DFT results

## amorphous SiO$_2$ film surface with an areal OH density of 4.1/nm², reaction O-H* + MoO2Cl2 → O-MoO2Cl* + HCl at a full inhibitor layer of 2,2,6,6-tetramethyl-3,5-heptanedione (enol) (bound by Hthd + OH* → C11H19O2* + H2O; 1.4 per nm²), 1.45 nm² of surface per supercell
HSE06-D3(BJ)//r2SCAN+rVV10 results
remark: not checked against measurements; one patch of a glass that a learned potential made; the reference layer relaxed to a lower form; the slab has a lower form
transition-state energy (relative to the separated reactants): 0.16 eV
activation barrier (from the adsorbed state): 0.87 eV
reaction energy (from the separated reactants to the adsorbed products): -0.21 eV
reaction energy (from the separated reactants to the separated products): 0.05 eV

## a-InGaZnO$_4$ at a low density of 5.24 g/cm³, O atom (bonded to 3 Ga at 1.86 to 1.88 Å), quenched, defect-free, sample ID 7
r2SCAN with semicore states results
remark: such values missed their lab check; a learned potential made the glass
quadrupole coupling C_Q of ¹⁷O: 6.35 MHz